crystal  symmetry  case  method  remark  result
cubic platinum dialuminide (PtAl2)  Fm-3m  Bi-on-Al substitution  r2SCAN  -  Bader charge of Bi 0.23 e; magnetic moment of Bi 0 μB; relaxation volume 12.9 Å³; shortest Bi-Pt distance 2.71 Å; shortest Bi-Al distance 3.04 Å
dissociation of adsorbed N₂H₄ into adsorbed NH₂NH and H on Rh(111) with 1.9 preadsorbed Cp ligands per nm²  -  1.57 nm² cell  harmonic transition-state theory on RPBE//rev-vdW-DF2  any barrier to entering the layer is left out  log10 of the reaction probability per collision from the gas (300 °C, if the layer doesn't block it) -8.9
sublimation Zn2(C17H32N3)2(Et)2(s) → Zn2(C17H32N3)2(Et)2(g) (C17H32N3 has SMILES CCN(CC)C(=NC1CCCCC1)[N-]C1CCCCC1)  -  molecular crystal, space group P-1  rev-vdW-DF2  this method missed its lab check on differences between like compounds  change in zero-point energy on sublimation -4.2 kJ/mol
cubic Y2O3  Ia-3  Ge on Y's site next to interstitial H, charge 0, on the Y site with 6 O at 2.28 Å, atom: O with 1 H at 1.00 Å and 3 Y at 2.27 to 2.39 Å, 1.0 Å from the defect  r²SCAN ΔSCF  such values missed their lab check  core-level O 1s binding-energy shift (relative to the perfect crystal) 1.50 eV; initial-state part of the O 1s shift (relative to the perfect crystal) 1.06 eV; final-state (screening) part of the O 1s shift (relative to the perfect crystal) 0.44 eV
HfO₂:Sc,P (6.25 and 6.25 cat%, respectively) in the monoclinic P21/c phase  -  stress-free, one quasi-random Hf28Sc2P2O64 cell  r²SCAN+rVV10  not checked against measurements  Hill bulk modulus 193 GPa; Hill shear modulus 87 GPa
isolated Au atom adsorbed at the B-type ledge of Ag(111) (triangular microfacet geometry)  -  -  transition-state theory on PBEsol with r²SCAN+rVV10's prefactor  the same calculation in r2SCAN+rVV10 missed its lab check on barriers; the prefactor is assumed, and may be tenfold off  rate per path of descending the step by exchange (25 °C) 7.7e+08 s⁻¹; rate per path of descending the step by exchange (100 °C) 3.4e+09 s⁻¹; rate per path of descending the step by exchange (250 °C) 1.8e+10 s⁻¹; rate per path of descending the step by exchange (400 °C) 4.6e+10 s⁻¹
zinc-blende indium phosphide  -  In_P, charge +3, spin 1/2, about Cs symmetry, nucleus: In with 4 P at 2.54 to 2.58 Å, 6.51 Å from the atom with the most spin, mean of 2 alike  PBEsol on HSE06 geometries  this charge is never the stable one; the isotropic part lacks core polarization  isotropic ¹¹⁵In hyperfine coupling a 24.1 MHz; axial ¹¹⁵In hyperfine coupling b (A∥ = a + 2b) 2.57 MHz
β-Si3N4(0001) with 6.0 NH2 and 6.0 NH per nm²  -  band of the symmetric N-H stretch of NH2 bonded to Hf and Si (one mode per cell) at the reacting site after the step N-Hf(NH2)(NMe2)2* + NH3 → N-Hf(NH2)2(NMe2)* + HNMe2 (earlier: Hf(NMe2)4 binds at N-H and loses NMe2 as HNMe2, then NH3 replaces the grafted group's NMe2 with NH2, releasing HNMe2), 1.5 nm² cell  PBEsol  not checked against measurements; another conformer than in r2SCAN+rVV10; the product may have lower forms  infrared intensity (per cell, field normal to the surface) 0.2 km/mol
4H-silicon carbide  -  (Fᵢ–Mg_Si) defect complex, 4H polytype, charge 0, Cs symmetry, local vibrational mode: the 2nd highest of 6, mainly a stretch of C-F  RPBE at r²SCAN's lattice  may lie within the host's longitudinal optical band  harmonic wavenumber 954 cm-1
balanced reaction 3 HfF₄ + 6 (CH₃)₂NNH₂ → Hf₃N₄ + 6 CH₃NCH₂ + 2 NH₃ + 12 HF (solid Hf₃N₄, all other species gaseous)  -  -  r²SCAN+rVV10//rev-vdW-DF2  this method missed its lab check, putting depositions too far uphill  electronic reaction energy 9.09 eV; reaction free energy with each gas at 1 bar (200 °C) 0.89 eV; reaction free energy with each gas at 1 bar (300 °C) -0.61 eV; reaction free energy with each gas at 1 bar (400 °C) -2.13 eV
cubic niobium  Im-3m  interstitial-interstitial H–N complex, 108-site supercell  RPBE on rescaled r²SCAN geometries  not checked against measurements; the interaction reaches far, so further shells and periodic images may matter; only an order of magnitude, with no vibrational entropy  log10 of the equilibrium pairing constant (the pairs' concentration over the product of the lone atoms', all per host atom, in dilute solution at 100 °C) 1.4; log10 of the equilibrium pairing constant (the pairs' concentration over the product of the lone atoms', all per host atom, in dilute solution at 400 °C) 1.1
CH₃NCH(a) → CH₂NCH(a) + H(a) on the Pt(111) facet  -  -  optB88-vdW//rev-vdW-DF2  the same calculation in rev-vdW-DF2 missed its lab check  activation barrier from the adsorbed reactant 0.94 eV
product complex of the gas-phase protolysis Ni(CH2CHCH2)Cp + HBr → Ni(CH2CHCH2)Br + CpH  -  singlet  r²SCAN-D4//ωB97X-D3(BJ)  not checked against measurements  enthalpy at 298 K relative to the separated reactants -53.6 kJ/mol
CuInP₂S₆-type CuYP₂S₆ monolayer  -  in a form with the mobile ion in the middle plane, moved towards the other metal, on the polar form's lattice  r2SCAN  not checked against measurements  energy relative to the polar form 168.34 meV per 10-atom cell
Si DB with two Si and one O nearest neighbours near the interface of Si(001)/SiO₂/HfO₂:La  -  0.5 Å into the Si from interface 1, the upper (001) face of Si against SiO2, total charge 0, reaction: Si-H → bare Si + H in a nearby bond  r²SCAN + harmonic transition-state theory  one path at one site in one model; only H's modes are counted; no tunnelling; the same calculation in HSE06 missed its lab check  kinetic isotope effect on the forward rate, hydrogen over deuterium (at 125 °C) 1.8; kinetic isotope effect on the forward rate, hydrogen over deuterium (at 400 °C) 1.6; kinetic isotope effect on the reverse rate, hydrogen over deuterium (at 125 °C) 1.7; kinetic isotope effect on the reverse rate, hydrogen over deuterium (at 400 °C) 1.5
O loss from cyclo[C(O)CCH₂CHCCCH₂CH₂]* to the surface, giving cyclo[CCCH₂CH₂CCCH₂CH]* + O*, on Ir(100)  -  -  harmonic transition-state theory on RPBE//rev-vdW-DF2  -  log10 of the forward rate constant in s⁻¹ (200 °C) -0.7; log10 of the forward rate constant in s⁻¹ (300 °C) 1.7; log10 of the forward rate constant in s⁻¹ (400 °C) 3.5; log10 of the backward rate constant in s⁻¹ (300 °C, per site at unit coverages) 1.5